Simulation summary

Cs₄SrLa₂As₄ (I222) | the learned potential PET-MAD, at its own relaxed structure and not DFT's | equilibrium volume predicted by a machine-learned interatomic potential 42.70 A^3/atom | formation energy from a machine learning potential at its own optimized geometries -0.993 eV atom⁻¹ | MLIP energy above competing phases (MLIP-relaxed structures) 98 meV/atom